{"compound": "NaLiTa2O6", "space_group": "R3", "system": "R3 atomic arrangement with 23% mixed pairs", "method": "GGA-PBEsol", "E − E(R3 order, 100% unlike pairs) [meV/atom]": 197.3}
{"compound": "Mg2Cu4SiGeS6Se2", "space_group": "Cm", "method": "OFR2", "hole conductivity effective mass (directional harmonic mean) [m₀]": 0.525}
{"compound": "Fe5Co3PtNi", "space_group": "P4mm", "method": "GGA-PBEsol", "highest spin moment of any atom [Bohr magnetons]": 2.732}
{"compound": "Bi2TeI", "space_group": "R-3m", "method": "SevenNet-l3i5+D3(BJ) (machine-learned potential)", "formation enthalpy [eV/atom]": -0.36}
{"compound": "Ba3CaHf2Se8", "space_group": "P-3m1", "method": "GGA-PBEsol", "theoretical lowest direct band-gap energy E_dir [eV]": 1.571}
{"compound": "Os2Sb2TeS", "space_group": "P-1", "method": "r²SCAN", "average electron effective mass [m₀]": 0.52}
{"compound": "LaCdPSe", "space_group": "R-3m", "method": "r²SCAN", "elastic tensor component C33 [GPa]": 20.10, "elastic tensor component C44 [GPa]": 8.10, "polycrystalline Poisson's ratio ν (Hill average)": 0.280, "speed of sound (longitudinal, polycrystalline) [km s⁻¹]": 2.977, "S-wave velocity of the polycrystalline material [km s⁻¹]": 1.645, "Debye characteristic temperature from elastic data [K]": 179.6}
{"compound": "W2Ru3Ni", "space_group": "Cm", "system": "ε_biax = +1.2% in the (100) plane", "method": "r²SCAN", "V/N [Å³ per atom]": 14.1}
{"compound": "VMoS2Se2", "space_group": "R3m", "system": "ε_biax = -2.4% in the (0001) plane", "method": "r2SCAN+D3(BJ)", "magnetic moment per atom [μ_B/atom]": 0.15}
{"compound": "NbSnS4", "space_group": "P2/m", "system": "in the NbPtS4 lattice", "method": "LDA", "density of states within about 0.2 eV of the Fermi energy [states/eV per atom]": 0.455}
{"compound": "Ti3Pt2NiGe3", "space_group": "P3m1", "method": "LDA", "theoretical electronic band gap [eV]": 0.84}
{"compound": "Mg2Si3", "space_group": "Pnnm", "method": "LDA", "remark": "doubtful", "density of states within about 0.2 eV of the Fermi energy [states/eV per atom]": 0.432}
{"compound": "Hf2TiPd2Ni2Bi4", "space_group": "Pm", "system": "external pressure of 8 GPa", "method": "vdW-DF-C09", "theoretical electronic band gap [eV]": 0.00}
{"compound": "Hf3TiS5Se3", "space_group": "P3m1", "method": "rev-vdW-DF2", "V/N [Å³ per atom]": 22.3}
{"compound": "PdCo2Si4", "space_group": "R-3m", "method": "GGA-PBEsol", "V/N [Å³ per atom]": 13.2}
{"compound": "AlGaS2Te", "space_group": "Pmm2", "system": "sheared by +3% between the [100] and [001] axes", "method": "GGA-PBEsol", "E_strained − E_unstrained [meV/atom]": 1.500, "shear component of the stress tensor [GPa]": 0.635}
{"compound": "Sn3Sb2Se6", "space_group": "P-31m", "method": "GGA-PBEsol", "V/N [Å³ per atom]": 27.9}
{"compound": "ZrPdCuIn", "space_group": "F-43m", "method": "PET-OMat-S (machine-learned potential)", "speed of sound (longitudinal, polycrystalline) [km s⁻¹]": 4.450, "S-wave velocity of the polycrystalline material [km s⁻¹]": 2.056, "Debye characteristic temperature from elastic data [K]": 265.9}
{"compound": "Bi2Te3", "space_group": "P-3m1", "system": "-1% biaxial strain in the (0001) plane", "method": "r2SCAN+D3(BJ)", "hole conductivity effective mass (directional harmonic mean) [m₀]": 0.330, "E_strained − E_unstrained [meV/atom]": 1.583, "average in-plane stress (σxx + σyy)/2 (tensile > 0) [GPa]": -0.706, "expt.": "unstrained Bi2Te3 (R-3m): hole mass = 0.21 m_e (300 K)"}
{"compound": "In4TeSeS2", "space_group": "P1", "system": "Cm atomic arrangement with 50% mixed pairs", "method": "PBEsol0", "theoretical electronic band gap [eV]": 1.97}
{"compound": "InCuAl2O4", "space_group": "P-6m2", "system": "-2.25% uniaxial strain along [11-20]", "method": "PET-MAD-S 1.6 (machine-learned potential)", "frequency of the lowest Γ-point optical mode (negative values denote imaginary frequencies) [cm^-1]": 63.70}
{"compound": "NbCr4Al3", "space_group": "P4/mmm", "method": "PBEsol+DMFT", "maximum long-time d-shell magnetic moment in the paramagnetic phase [Bohr magnetons]": 2.871, "largest instantaneous d-electron local moment [Bohr magnetons]": 3.262}
{"compound": "ZrTa2CrC4", "space_group": "R3m", "method": "r²SCAN", "density of states within about 0.2 eV of the Fermi energy [states/eV per atom]": 0.233, "spin polarisation near the Fermi level [%]": 0.57, "highest spin moment of any atom [Bohr magnetons]": 2.517}
{"compound": "cubic antiperovskite Ca3GeO", "space_group": "Pm-3m", "system": "at 1 GPa", "method": "LAK", "absorption edge at α = 10 μm⁻¹ [eV]": 1.169, "reflectance R at λ = 589 nm [%]": 33.45, "refractive index n (λ = 589 nm)": 3.245, "k at 589 nm": 1.218, "refractive index n (λ = 193 nm)": 1.147, "k at 193 nm": 1.490}
{"compound": "La2Fe4AsPN2", "space_group": "Amm2", "system": "ferromagnetic order", "method": "GGA-PBEsol", "formation enthalpy [eV/atom]": -0.89}
{"compound": "TiW4", "space_group": "I4/m", "method": "PET-OMat-S (machine-learned potential)", "bulk modulus K [GPa]": 249}
{"compound": "hexagonal diamond Si", "space_group": "P63/mmc", "method": "GFN1-xTB (tight binding)", "bulk modulus K [GPa]": 83, "expt.": "Si (Fd-3m): bulk modulus = 99 GPa (experimental reference value)"}
{"compound": "Pt7Ge", "space_group": "Fm-3m", "method": "GGA-PBEsol", "density of states within about 0.2 eV of the Fermi energy [states/eV per atom]": 1.075}
{"compound": "Ag7In", "space_group": "Fmmm", "method": "r²SCAN", "density of states within about 0.2 eV of the Fermi energy [states/eV per atom]": 0.274}
{"compound": "Ti6AuIn", "space_group": "Pm-3", "system": "external pressure of 1.5 GPa", "method": "HISS", "density of states within about 0.2 eV of the Fermi energy [states/eV per atom]": 0.258}
{"compound": "AgGe2P3", "space_group": "Cc", "method": "HSE06", "theoretical lowest direct band-gap energy E_dir [eV]": 0.631}
{"compound": "Mo2CoB2", "space_group": "Immm", "method": "GGA-PBEsol", "formation enthalpy [eV/atom]": -0.56}